DFT results

crystal	method	remark	result
Pd(111) [Fm3̄m]/Ga₇Te₁₀(011̄2) [R32] interface	r2SCAN+rVV10	this method failed a lab check: work of separation	work of separation (WoS) 2.13 J m-2
CoAl(110) on MgSiN2(010) (β-NaFeO2 structure)	r2SCAN+rVV10	-	interfacial distance 1.57 Å